hafnon (HfSiO4), Si_Hf–Si_Hf pair, charge +1, spin 1/2, about C1 symmetry, nucleus: Si with 4 O at 1.59 to 1.68 Å, part of the defect, 3.97 Å from the atom with the most spin | HSE06 (remark: the isotropic part lacks core polarization) | smallest-magnitude principal value of the ²⁹Si hyperfine tensor 0.22 MHz | ²⁹Si principal hyperfine coupling constant (intermediate in magnitude) 0.23 MHz | largest-magnitude principal value of the ²⁹Si hyperfine tensor -0.42 MHz
amorphous oxide with a metal composition of In:Ga:Zn = 5:1:6, O atom (bonded to 1 In, 1 Ga and 1 Zn; 3.81 Å from the defect) at an O vacancy with one H 2.7 Å away (charge -1; as H on metal; the missing O was bonded to 2 In and 2 Zn; the metals nearest to the vacant site are In at 1.7 Å, Zn at 1.9 Å, In at 2.0 Å, Zn at 2.7 Å and Ga at 3.6 Å) | r2SCAN (remark: such values missed their lab check; a learned potential made the glass; it may ionize in a larger cell; metals trap two of the electrons, and in HSE06 such forms are almost never as stable as charge +1) | NQCC C_Q for ¹⁷O 4.22 MHz | asymmetry parameter η of the electric field gradient tensor 0.52
gas-phase dissociative electron attachment e⁻ + TeMe(NEt2) → Te(NEt2) + CH3⁻ | PBE0-D3(BJ)//ωB97X-D3(BJ) (remark: not checked against measurements) | 0 K thermochemical threshold energy 2.09 eV
cubic Y2O3 (space group Ia-3), Al on Y's site next to N on O's site, charge +4, C1 symmetry, local vibrational mode: the 6th highest of 6 | r2SCAN (remark: its lab check passed, but had no case like this) | Δω_harm (¹⁴N → ¹⁵N at the defect N) -2.8 1/cm
dissociation of adsorbed AlH3Cl into AlH2Cl* and H* on Al-terminated NiAl(100) | optB88-vdW//rev-vdW-DF2 (remark: the same calculation in rev-vdW-DF2 missed its lab check) | transition-state energy relative to the adsorbed reactant 0.26 eV
(0001)-oriented β-Si3N4 with 6.0 NH2 and 6.0 NH surface species per nm², band of the symmetric Si-N stretch of NH bonded to two Si (mixed with the symmetric Si-C stretch of CH3 bonded to Si; rock of CH3 bonded to Si; one mode per cell) at the reacting site after the step N-H* + SiMe2(NMe2)2 → N-SiMe2(NMe2)* + HNMe2, 1.5 nm² cell | rev-vdW-DF2 (remark: not checked against measurements; the product may have lower forms; less sure, as it couples to atoms that were held) | IR intensity per cell from the dynamic dipole normal to the surface 2.2 km/mol
corundum (Al2O3), Mg_Al–N_O pair, charge +3, spin 1/2, about C1 symmetry, nucleus: Al with 6 O at 1.84 to 1.97 Å, 2.73 Å from the atom with the most spin | PBEsol on HSE06 geometries (remark: the isotropic part lacks core polarization) | ²⁷Al isotropic hyperfine coupling constant 19.8 MHz | b(²⁷Al) = (A_∥ − A_iso)/2 2.57 MHz
VSi2 (space group P6222), C40 structure, in shear on (0001) along [-12-10], other stresses relaxed | RPBE (remark: not checked against measurements) | critical engineering shear strain at the stress peak 20 %
amorphous indium gallium oxide with an atomic In:Ga ratio of 1:5, O atom (bonded to 3 Ga; 3.58 Å from the defect) at interstitial H (charge +1; as a hydroxyl; nearest metals Ga at 2.4 Å, Ga at 2.5 Å, Ga at 2.9 Å, In at 3.0 Å and Ga at 3.1 Å) | r2SCAN (remark: not checked against measurements; a learned potential made the glass; includes a lasting rearrangement of the glass; without the cell's charged background, about 0.2 eV higher per unit of positive charge; with the core hole its sign may differ) | O 1s binding energy shift in the initial-state approximation, relative to the O mean in the pristine film -0.10 eV | initial-state contribution to the O 1s binding energy shift, referenced to the same atom with no defect present 0.23 eV
Si-H bond of SiF3-H oxidized by aqueous H2O2 in the presence of F⁻, 3 further explicit waters, etchant at 1 mol/L, its parts already together, multistep oxidation | ωB97M-V/C-PCM//B3LYP-D4 (remark: this method missed its lab check; the change with temperature is unreliable) | log10 of the Eyring rate constant per bond (s⁻¹) at 80 °C and 1 M preassociated etchant 1.7
SiCl4* dissociation to SiCl3* + Cl* over Si-precovered, Si-terminated NbSi2(10-12) (13.7 adatoms/nm²), 1.53 nm² cell | RPBE//rev-vdW-DF2 (remark: the layer has a lower arrangement that the search missed; it binds differently on the clean surface) | transition-state destabilisation relative to the clean surface, both energies referenced to the gas (positive = less stable) -0.14 eV
WC (space group P-6m2), Br_i diffusion, at rest Br takes a site of C and pushes that atom out, in the fastest direction, within the (001) plane, under 1 bar each of HBr and H2, as if the solution stayed dilute and no compound formed | PBEsol + harmonic transition-state theory on rescaled r2SCAN geometries and vibrations (remark: not checked against measurements; the small cell strains the interstitial, raising its energy; the small cell strains the saddle, raising its energy; one saddle of the network is mostly a move of host atoms, with an assumed prefactor; a lower path may have been missed) | log10 permeability in atoms/(m·s) at 100 °C -210.6 | log10 permeability in atoms/(m·s) at 400 °C -109.3 | log10 permeability in atoms/(m·s) at 800 °C -62.3
Al(CH3CH(CH2)CH3)(EtCp) adsorbed on Al-terminated Ni2Al3(10-11) | r2SCAN+rVV10//rev-vdW-DF2 (remark: the same calculation in rev-vdW-DF2 missed its lab check; an adsorbate's ring lies on the surface, and has nearly left its metal) | formation energy E_f with respect to solid aluminum and gaseous CH4 and H2 9.15 eV
diamond (C), B_C–Be_C pair, charge 0, spin 1/2, about Cs symmetry | PBEsol on HSE06 geometries (remark: probably depends on the cell's size) | N↑ − N↓ summed over all B atoms 0.01 electrons | N↑ − N↓ summed over all Be atoms 0.07 electrons | N↑ − N↓ summed over all C atoms 0.92 electrons
MoHCp2Cl adsorbed on Mo(110) | rev-vdW-DF2 (remark: an adsorbate's ring lies on the surface, and has nearly left its metal; some starts fell apart, so it may be short-lived) | q_Bader(ads) -2.55 e | ΔWF on adsorption, 1.75 nm² per adsorbate -0.71 eV | harmonic ν_max of the adsorbate 3095 1/cm
diamond cubic Si (space group Fd-3m), Sn_Si–F_i pair, net spin 0 μB at charge +1 and 1 μB at charge 0, in a metastable form at charge +1 | DD-r2SCAN (remark: it has rearranged away from the named sites; one charge is never the lowest (negative U); the pair isn't bound at some charges; from an extrapolated curve; such values missed their lab check) | E(q = 0, R_eq of q = +1) − E(q = 0, R_eq of q = 0) 0.08 eV | electron–phonon coupling strength (Huang–Rhys factor) in charge state 0, from the geometry of charge state +1 7.3
shorted capacitor of wurtzite Al0.67Sc0.33N (0001) on Pt(111) and under Hf-ended HfN(111), 8 cation planes thick, ordered alloy with zigzag chains of the rarer cation, fcc Pt and rock-salt HfN strained to fit the film, abrupt single-domain model | RPBE on r2SCAN+rVV10 geometries (remark: not checked against measurements; a band edge may be pinned at the Fermi level) | up-minus-down polarization difference in n-type SBH, averaged over both electrodes -0.56 eV
gas-phase conversion of PtCl2(CO)2 to Pt(CH3S)Cl(CO)2 via protonolysis by CH3SH with release of HCl | r2SCAN-D4 on a saddle from the learned potential OrbMol-v2 (remark: not checked against measurements; DFT didn't confirm this saddle) | electronic energy of the singlet transition state relative to the separated reactants 29.2 kJ/mol
sandwich of m-phase HfO2(010) between molybdenum (110) slabs (oxygen content raised by 5.6 atoms per nm²), Mo atom (bonded to 1 H at 1.85 Å and 10 Mo at 2.60 to 3.18 Å; bonded to the added H; in the electrode's outer plane) at H on O's site (1.8 Å into the monoclinic HfO2(010) from the electrode's outer plane) in a stack | LAK ΔSCF on r2SCAN geometries (remark: atoms' shifts narrowly missed their lab check; one small model of the interface) | Mo 3d5/2 CEBE (zero at E_F, scale calibrated to one measured line) 227.82 eV | Mo 3d binding energy shift with respect to the average peak position within the electrode without the defect -0.37 eV
adsorbed W monomer on Cu(110) stretched biaxially by 3% | r2SCAN+rVV10 (remark: functionals disagree on its spin) | adatom–Cu bond length (shortest) at the lowest-barrier diffusion transition state 2.43 Å | elevation above the unadsorbed surface's outermost atom at the activated state of the easiest hop 0.96 Å | net Bader charge at the saddle point of the lowest-energy hopping path 0.31 e | size of the adatom's Hirshfeld spin moment at the activated state of the easiest hop 2.59 μB
reaction H2* → 2 H* on Co/Si-terminated CoSi(100) precovered with 17.9 H per nm², 1.17 nm² cell | rev-vdW-DF2 (remark: this method missed its lab check on clean surfaces' barriers; getting through the layer probably has a higher barrier) | transition-state energy relative to the adsorbed reactant 0.12 eV | reverse E_a relative to isolated adsorbed products 0.09 eV | E_TS − E(gas-phase reactant) 0.05 eV
wurtzite Al0.67Sc0.33N with As on 8.33% of the anion sites, stress-free, one quasi-random Al32Sc16N44As4 cell | LDA (remark: the same calculation in r2SCAN+rVV10 missed its lab check) | thickness-extensional coupling factor squared, k_t² 10.3 %
baddeleyite (ZrO2), Al_Zr–Ga_Zr pair, charge -1, spin 1/2, about C1 symmetry, nucleus: Zr with 7 O at 2.05 to 2.35 Å, 4.89 Å from the atom with the most spin | DD-PBE0 on HSE06 geometries (remark: this charge is never the stable one) | ⁹¹Zr nuclear quadrupole coupling constant (NQCC) -39.7 MHz | atomic spin population (Voronoi partitioning) 0.001 electrons
abstraction by Br in the gas phase, Al(CH3CH(CH3)O)(CH3)2 + Br → Al(CH3C(CH3)O)(CH3)2 + HBr | ωB97X-D3(BJ) | partial atomic charge (Hirshfeld) on Al in product 1 0.62 e | r_Br–H (new bond in product 2) 1.42 Å | MBO of the newly formed Br–H bond in product 2 0.99 | Hirshfeld atomic charge of Br in the second reaction product -0.10 e